Computed values

Sr4Ga10Ge13 (space group I-43m, No. 217), element: Sr
functional: a learned potential, harmonic, on a structure that the potential relaxed and DFT didn't
lowest Γ-point optical phonon frequency from a machine-learned potential (negative if imaginary): 48 cm⁻¹
ω_max(Γ) (MLIP, no LO-TO splitting): 260 cm⁻¹
lowest vibrational wavenumber among modes that double the unit cell (machine-learned force field, negative when imaginary): 39 cm⁻¹
frequency of the most unstable phonon mode with a machine-learned interatomic potential (negative, or 0 if all modes are stable): 0 cm⁻¹
phonon ω_max (MLIP): 260 cm⁻¹
average vibrational frequency calculated with a machine-learned force field: 144 cm⁻¹

dicopper trioxide(011) surface (space group Fdd2, No. 43)
functional: r²SCAN
remark: may be polar
surface energy γ: 0.91 J/m2

CsNiO2 (space group C2/m, No. 12), temperature: 300
functional: r2SCAN+U
remark: without scattering by spins
maximum directional κ_L at 300 K from the r2SCAN+U phonon Boltzmann transport equation: 11.58 W/m-K
orientation-averaged κ_ph at 300 K with all elements monoisotopic (Boltzmann transport, r2SCAN with a Hubbard U correction): 4.72 W/m-K
a-axis lattice thermal conductivity κ_lat at 300 K (r2SCAN+U, phonon BTE): 1.09 W/m-K
lattice thermal conductivity along the b axis at 300 K (BTE, r2SCAN+U): 0.89 W/m-K
κ_ph ∥ c (300 K, BTE, r2SCAN with Hubbard U): 11.58 W/m-K

LiCuS2 (space group Pnnm, No. 58)
functional: r²SCAN
formation energy from the elements: -0.65 eV atom⁻¹

YAg3Se3 (space group R-3, No. 148)
functional: HSEsol
computed bandgap: 1.55 eV

Ac2O2Te (space group I4/mmm, No. 139)
functional: r2SCAN+rVV10
crystallographic density D_x: 8.38 g/cc
decomposition energy (negative if stable): -244 meV atom⁻¹
atomization energy per atom: 6.50 eV atom⁻¹

Ge3SiS8 (space group C2), (001) surface
functional: r2SCAN+rVV10
surface energy γ: 0.14 J/m2

YNbB4 (space group P6/mmm), (11-24) surface
functional: r²SCAN
surface energy γ: 2.58 J/m2

SiNF (space group P63mc, No. 186)
functional: r2SCAN+rVV10
shear modulus μ: 48 GPa
Young modulus: 120 GPa

Sc2Al5Si (space group P4/mmm)
functional: PBEsol
atomic volume: 16.5 Å³ per atom

tantalum orthoborate (space group I41/amd, No. 141)
functional: DD-RSH-CAM with spin-orbit coupling
computed minimum direct energy gap less the fundamental gap with the dielectric-dependent range-separated hybrid DD-RSH-CAM: 0.05 eV

TaNiPt2 (space group I4/mmm)
functional: r²SCAN
formation energy from the elements: -0.69 eV atom⁻¹

NiRhIn2 (space group Fm-3m, No. 225)
functional: r2SCAN+rVV10
decomposition energy (negative if stable): 79 meV atom⁻¹

germanium oxide (space group C2/c, No. 15)
functional: r²SCAN
formation energy from the elements: -1.73 eV atom⁻¹
experiment: GeO2 (amorphous): formation enthalpy = -128.4 kcal/mol (298 K)

LiBeP (space group P63mc, No. 186), bands: r2scan, direction: fastest, kelvin: 300, field: 100, length: 50
functional: Monte Carlo on r2SCAN's valleys
electron v_d,max: 1.42 10⁷ cm/s
field required for 90% of maximum electron velocity: 190 kV/cm
drop in electron drift velocity from its peak to its value at twice the peak field: 11 %
electron drift velocity at 100 kV/cm: 1.05 10⁷ cm/s
average electron energy at 100 kV/cm: 0.082 eV
average electron velocity over the first 50 nm at 100 kV/cm: 1.00 10⁷ cm/s

Tl2MgSe2(10-17) surface (space group R-3m, No. 166)
functional: r2SCAN+rVV10
remark: perhaps lowered by a distortion
surface energy γ: 0.35 J/m2